DFT results

compound  space group  system  functional  remark  result
zinc sulphide (ZnS)  P6₃mc, no. 186  γ-line for a rigid shift of 1/3[1̄1̄23] on the (112̄2) plane, between atomic planes 1.22 Å apart  DFT-r2SCAN  -  slip vector length 7.315 Å
α-quartz SiO₂(0001) with a geminal silanol density of 9.7 nm⁻²  -  etch step (*O)Si(OH)3 + H2O(g) + H2O(g) → *OH + H2O(g) + Si(OH)4(g) (H2O breaking the last Si-O back bond, with a second H2O as the proton's relay; once the site has reacted with 1 H2O), 1.44 nm² cell  HSE06-D3(BJ)//r²SCAN+rVV10  r2SCAN+rVV10 missed its lab check on barriers; a higher saddle may lie on the way  activation barrier (from the adsorbed state) 2.31 eV; transition-state energy (relative to the separated reactants) 1.16 eV; reverse barrier (from the adsorbed products) 2.10 eV
first intermediate in the aqueous cleavage of the Si-Si bond of Si(OH)3-SiH3 (a cluster model of silicon) by OH⁻  -  6 further explicit waters, etchant at 1 mol/L, associative path; at this point: adduct  ωB97M-V/SMD//B3LYP-D4  -  Si-Si Wiberg bond order (bond to the leaving group) 0.86; intrinsic atomic orbital charge on the central Si 1.52 e; intrinsic atomic orbital charge on the leaving Si 0.24 e
c-HfO₂ (111) slab in vacuum (Fm-3m, 4 cation layers)  -  bare, held to its symmetry  HSE06 on r²SCAN+rVV10 geometries  not checked against measurements; keeps its phase only while its symmetry is held; the k-mesh can miss a band edge  ionisation energy (mean of both faces) 7.90 eV; electron affinity (mean of both faces) 2.25 eV; calculated band gap (counting any surface states) 5.65 eV